DFT results

Crystal  Symmetry  System  Theory  Remark  Result
hydroxyl-covered m-HfO2(-111) with terminal OH at 2.3/nm², bridging OH at 2.3/nm² and H2O at 2.3/nm²  -  surface Hf atom (bonded to 6 O, and to N of the adsorbate; 1.9 Å below the adsorbate-free surface's top heavy atom) beside reacted Sn(NMe2)4 (turned into C8H25N4Sn (with H from the slab, on Hf and O)), surface coverage 0.76 nm⁻²  r2SCAN on r2SCAN+rVV10 geometries  other products may be lower  ground-state q_Bader(Hf) 2.65 e; atoms-in-molecules (AIM) charge on Hf with the core vacancy present and its charge counted 2.76 e
hexagonal vanadium aluminium carbide  P6_3/mmc, no. 194  vacancy-assisted Pt migration, Al-site substitutional–vacancy pair, vacancy also on the Al site  RPBE on r2SCAN geometries  the same calculation in r2SCAN missed its lab check  diffusion activation energy at constant vacancy concentration 0.91 eV
In-Ga-O in the amorphous phase (In:Ga at. ratio 3:1)  -  O atom (of a hydroxyl; neighbours Ga at 2.11 Å (which has 6 O), In at 2.27 Å (6 O), In at 2.57 Å (6 O); H at 0.974 Å; 0.97 Å from the defect) at interstitial H (charge +1; as a hydroxyl; nearest metals Ga at 2.4 Å, In at 2.6 Å, In at 2.7 Å, In at 2.8 Å and In at 3.1 Å)  r2SCAN ΔSCF  a learned potential made the glass; without the cell's charged background, about 0.2 eV higher per unit of positive charge  EB(O 1s) − ⟨EB(O 1s, defect-free film)⟩ 1.14 eV
P at the Cu(111)/TiN(111) coincidence interface with Ti-terminated TiN  -  solute on an Cu site 1.1 Å from the interface, one per 0.66 nm², 4:3 cell match, 30° rotation, TiN strain -2.4% and -2.4%  DFT (r2SCAN)  not checked against measurements; an idealized interface, with no sites tried inside the TiN  solute segregation energy, referenced to a substitutional site in bulk Cu (negative values favour segregation) -0.92 eV
a-As2Se3  -  one CO2 molecule, at one cell's bottleneck, in a ring of 9 As and 8 Se atoms, centred 2.72 Å from the nearest atom of the undisturbed glass, closest contact O to As 2.80 Å, at the transition state  r2SCAN+rVV10  a learned potential made the glass; a lower path may be missing  total Bader charge of the molecule -0.11 e; bond length (maximum over the molecule's bonds) 1.171 Å; maximum atomic displacement of the glass 0.99 Å; glass deformation energy E_def 0.54 eV
aniline adsorbed on Si(111), with one F on each top Si atom  -  coverage 0.87 per nm², intact  HSE06-D3//r2SCAN+rVV10  not checked against measurements; the gap nearly closes, so it's sensitive to the cell and method; an idealized termination  binding energy to the surface (negative if bound) -0.38 eV
TiN/Al0.67Sc0.33N/TiN stack in short circuit ((0001)-oriented wurtzite film, Ti-terminated (111) electrodes)  -  8 cation planes thick, ordered alloy with zigzag chains of the rarer cation, rock-salt TiN strained to fit the film, single domain, with 1/3 O added for each outermost cation at its top interface, at the top electrode  r2SCAN+rVV10  this method missed its lab check; the electrode is strained by up to 5.6%; an interface reacted; sensitive to spin; carriers spilled into the film in r2SCAN+rVV10, so barriers and fields reflect a pinned band edge, not the interface; includes any change in the interface's bonding  n-type Schottky barrier for P away from the electrode relative to P toward it -1.80 eV; effective screening length of the metal–ferroelectric interface -0.067 Å
α-cristobalite SiO2(101) with 4.9 single silanols per nm²  -  band of the O-H stretch of OH bonded to Si (one mode per cell) at the reacting site after the step O-H* + RuCpEt(CO)2 → O-Ru(C5H5)(CO)2* + C2H6, 1.6 nm² cell  DFT (PBEsol)  the product may have lower forms  ⟨d⟩ of the stretching bonds 0.974 Å
TaCl5* → TaCl4* + Cl* on Ta-precovered, Si-terminated TaSi2(10-12) (17.7 Ta/nm²)  -  1.53 nm² surface supercell  harmonic transition-state theory on r2SCAN+rVV10//rev-vdW-DF2  the same calculation in rev-vdW-DF2 missed its lab check on clean surfaces' barriers; the surface itself rearranges; an adsorbed state may be short-lived; it may split as it lands; the layer has a lower arrangement that the search missed; may be too fast, as any rise to the separated fragments isn't counted  log10 of the forward rate coefficient in s⁻¹ at 200 °C 11.1; log10 of the forward rate coefficient in s⁻¹ at 300 °C 11.3; log10 of the forward rate coefficient in s⁻¹ at 400 °C 11.5
reaction Hf(N(CH3)2)4(g) + SiH3Cl(g) → HfSi(s) + 4 CH3NCH2(g) + 3 H2(g) + HCl(g)  -  -  optB88-vdW//rev-vdW-DF2  this method missed its lab check, putting depositions too far uphill  ZPE-uncorrected reaction energy (electronic energies only) 5.97 eV; reaction free energy at 200 °C with each gas at 1 bar 1.45 eV; reaction free energy at 300 °C with each gas at 1 bar 0.65 eV; reaction free energy at 400 °C with each gas at 1 bar -0.15 eV
TS of the protolysis Ti(CH3O)3F(g) + CH3OH(g) → Ti(CH3O)4(g) + HF(g)  -  singlet reaction channel  ωB97X-D3(BJ)  -  breaking Ti–F bond length 2.28 Å; Mayer bond order of the breaking Ti–F bond 0.36; breaking H–O bond length 1.23 Å; Mayer bond order of the breaking H–O bond 0.42; Ti-O distance (forming bond) 1.97 Å; Mayer bond order between the bond-forming Ti and O atoms 0.62
reaction Mo(C6H6)2* + O* → Mo(C6H6)* + cyclo[CH(O)CHCHCHCHCH]* on Mo(111)  -  -  harmonic transition-state theory on RPBE//rev-vdW-DF2  the path may rise further; only an estimate, as no saddle converged  log10 of the forward reaction rate per site in s⁻¹ at unit coverages and 200 °C 4.7; log10 of the forward reaction rate per site in s⁻¹ at unit coverages and 300 °C 6.0; log10 of the forward reaction rate per site in s⁻¹ at unit coverages and 400 °C 7.0; log10 kb (s⁻¹ per site, unit coverages) at 300 °C -15.5
one Ta adatom at the triangular-microfaceted B step of the Co(0001) surface  -  -  transition-state theory on r2SCAN+rVV10 with RPBE's prefactor  this method missed its lab check on barriers  k_hop,down per path (T = 25 °C) 1.3e-10 s⁻¹; k_hop,down per path (T = 100 °C) 3.7e-06 s⁻¹; k_hop,down per path (T = 250 °C) 0.44 s⁻¹; k_hop,down per path (T = 400 °C) 290 s⁻¹
4H-carborundum  -  N_i–S_C complex, hexagonal C site, spin moment 1 μB in charge state 0 and 0 μB in charge state -1, metastable in charge state 0  r2SCAN + one-dimensional multiphonon theory with HSE06 coupling  one charge is never the lowest (negative U); from an extrapolated curve; such values missed their lab check badly, and real capture can be far faster  direct multiphonon-emission cross section for conduction-band electron capture at 300 K, q = 0 4.7e-18 cm²
bare Pt(111)  -  Zn atom (bonded to 3 Pt of the surface) of the adsorbed product of the step ZnEt* → Zn* + Et* (earlier: ZnEt2 dissociates at its bond to Et), coverage 0.94 per nm²  PBEsol ΔSCF on r2SCAN+rVV10 geometries  not checked against measurements; the program warned about the relaxation's electronic state; the product may have lower forms  work-function-corrected Zn 2p3/2 core-level shift relative to Zn bonded to 2 C in gaseous ZnEt2 (adsorbate-free surface Φ added) -1.62 eV
anatase TiO2 co-doped with 1 In and 1 P on Ti sites per 16 formula units  -  lowest-energy ordering sampled, stress-free Pm structure  DFT (PBEsol)  not checked against measurements  lowest optical phonon frequency ω(Γ) for the 48-atom cell with no LO-TO correction 34 cm⁻¹; ω_max(Γ) (optical modes, 48-atom cell, no LO-TO splitting) 985 cm⁻¹